[r2SCAN+D3(BJ)] hcp Ar [P63/mmc]: energy relative to fcc = 0.00 meV/atom
[DFT-LDA] Xe [P6_3/mmc, no. 194] (remark: doubtful: it includes the strain energy of another functional's geometry): energy relative to fcc = -2.14 meV/atom
[r2SCAN meta-GGA] Kr [P6_3/mmc, no. 194] (remark: doubtful: it includes the strain energy of another functional's geometry): energy relative to fcc = 0.70 meV/atom
[GFN1-xTB (tight binding)] Cu [Im-3m]: energy relative to fcc = 16.67 meV/atom